DFT results

Formula; Symmetry; Case; Theory; Remark; Result
a-InGaZnO (In:Ga:Zn = 1:4:1); -; O atom (bonded to 1 In, 1 Ga and 1 Zn at 1.87 to 2.14 Å), pristine, quenched model 1; LAK on r²SCAN geometries; "such values missed their lab check; a learned potential made the glass"; ¹⁷O quadrupolar coupling constant C_Q 4.69 MHz
gas-phase dissociation InMeF2 → InF2 + CH3; -; -; ωB97M-V//ωB97X-D3(BJ); not checked against measurements; D_0 2.75 eV
amorphous Al2O3 with 7.2 OH/nm²; -; "reaction PhCOOH → C7H5O2* + H* (by O-H scission; PhCOOH = benzoic acid), A = 1.11 nm² per cell"; HSE06-D3(BJ)//r²SCAN+rVV10; "r2SCAN+rVV10 missed its lab check on barriers; includes a surface proton's move; one patch of a glass that a learned potential made; other bonds change too; the slab has a lower form"; energy barrier with respect to the adsorbed state 0.33 eV
a-InZnO (In:Zn = 1:5); -; "Zn atom (bonded to 4 O; 3.00 Å from the defect) at interstitial H (charge -1; as H on metal; nearest metals Zn at 1.7 Å, Zn at 1.7 Å, In at 2.7 Å, In at 3.0 Å and Zn at 3.0 Å)"; HSE06 on r²SCAN geometries; "such values missed their lab check; a learned potential made the glass; usually not the lowest form at this charge"; ⁶⁷Zn NQCC (C_Q) 17.8 MHz
cyclo-[CH2CH2CH2CHCH] on Si-terminated NiSi2(111); -; -; optB88-vdW//rev-vdW-DF2; the same calculation in rev-vdW-DF2 missed its lab check on binding energies; "adsorption Gibbs free energy ΔG_ads(T, p) at T = 200 °C and p = 10 Pa, harmonic approximation 0.14 eV; adsorption Gibbs free energy ΔG_ads(T, p) at T = 300 °C and p = 10 Pa, harmonic approximation 0.42 eV; adsorption Gibbs free energy ΔG_ads(T, p) at T = 400 °C and p = 10 Pa, harmonic approximation 0.71 eV"
addition reaction MoO2Br2 + SiH4 → MoO(SiH3)(OH)Br2 in the gas phase; -; -; transition-state theory with Eckart tunneling on ωB97M-V//ωB97X-D3(BJ); "not checked against measurements; may be far slower at low pressure"; "common logarithm of the high-pressure limiting rate coefficient in cm³ molecule⁻¹ s⁻¹ at 100 °C -37.4; common logarithm of the high-pressure limiting rate coefficient in cm³ molecule⁻¹ s⁻¹ at 200 °C -32.5; common logarithm of the high-pressure limiting rate coefficient in cm³ molecule⁻¹ s⁻¹ at 300 °C -29.1; common logarithm of the high-pressure limiting rate coefficient in cm³ molecule⁻¹ s⁻¹ at 400 °C -26.6"
the gas-phase ion-pair formation e⁻ + CHF=CH → CHFC⁺ + H⁻ + e⁻; -; parent molecule: 2-fluorovinyl radical; B2GP-PLYP-D3(BJ)//ωB97X-D3(BJ); not checked against measurements; 0 K thermochemical threshold energy 14.57 eV
gas-phase DEA pathway from Si(SiH3)F2 to the fragment anion SiH3⁻ and its neutral counterpart SiF2; -; -; PBE0-D3(BJ)//ωB97X-D3(BJ); not checked against measurements; 0 K thermochemical threshold energy 0.05 eV
c-Ge (Fd-3m) at a substitutional As doping level of 6.8×10²⁰ cm⁻³ (atomic fraction 1.56%); -; neutral dopants on a regular lattice, r2SCAN cell of the dopant-free crystal, SOC off, L valley used for the CBM; DFT (r2SCAN); "not checked against measurements; the sampled k-points may miss some valleys"; EF − EC 0.378 eV
substitutional fluorine impurity (F_O) in an amorphous oxide of In and Ga in the atomic ratio 1:5; -; oxygen position formerly bound to gallium at 1.91, 2.06 and 2.07 Å and indium at 2.33 Å, Fermi level at the bottom of the conduction band, relative to half a molecule each of F2 and O2; HSE06 (relaxed in HSE06); "a learned potential made the glass; not checked against measurements; one site in one model"; "formation energy of the defect in the +1 charge state -0.59 eV; formation energy of the defect in the -1 charge state 0.66 eV"
(100) surface of Si0.5Ge0.5 whose dimers each carry OH on silicon and H on germanium, on alternate sides of the row; -; etch step (*Ge)(*GeH)(*Si)Si(OH) + HF(g) → (*Ge)(*GeH)SiF(OH) + *SiH (HF breaking the Si-Si back bond), initial coordination shell of Si: O at 1.66 Å, Si at 2.36 Å, two Ge at 2.40 and 2.47 Å, rupture of the 2.36 Å bond, supercell area 1.22 nm²; RPBE//r²SCAN+rVV10; "not checked against measurements; one random arrangement of the alloy"; "pre-reaction adsorption energy (negative = favorable) -0.35 eV; energy of the product state with respect to the non-interacting reactants -0.51 eV"
Si(100)-(2×1) surface with every surface dimer terminated by one Cl per atom; -; etch step (*Si)2(*SiCl)SiCl + HCl(g) → (*Si)2SiCl2 + *SiHCl (HCl breaking the Si-Si dimer bond), surface area of 1.18 nm² per cell; rev-vdW-DF2//r²SCAN+rVV10; not checked against measurements; "pre-reaction adsorption energy, negative for a bound state -0.14 eV; reaction energy ΔEr from the isolated reactants to the product -0.04 eV"
SiH2F(ads) → SiH2(ads) + F(ads) on the Rh(211) surface; -; -; harmonic transition-state theory on RPBE//rev-vdW-DF2; only an estimate, as no saddle converged; log10 of the reverse rate coefficient in s⁻¹ per surface site at 300 °C, for unit coverages of the reacting species 7.2
normal-density amorphous SiO2 prepared by bond switching with a single Cu interstitial; -; charge state +1, ground-state site in each structural model, averaged over models; DFT (r2SCAN); the glass is a bond-switching model; "electrons lost by Cu according to Bader charge analysis 0.75 e; M_tot 0 Bohr magnetons"
Si2N2O (disilicon dinitride oxide); #36; fluorine–nitrogen defect pair (FO–NO), charge 0, Cs symmetry, atom: the defect's F, with 2 Si as neighbours; DFT (r2SCAN); -; "highest single-atom vibrational wavenumber with all other atoms frozen 469 cm⁻¹; ν̃_E (intermediate-stiffness axis, all other atoms fixed) 275 cm⁻¹; lowest vibrational wavenumber from the single-atom partial Hessian (all other atoms frozen) 230 cm⁻¹"
Br⁻ formation from gaseous RuCl2Br2 by electron-induced ion-pair dissociation, leaving RuCl2Br⁺; -; -; r²SCAN-D4//ωB97X-D3(BJ); "not checked against measurements; a ground state's spin is unsure"; 0 K thermochemical threshold energy 7.94 eV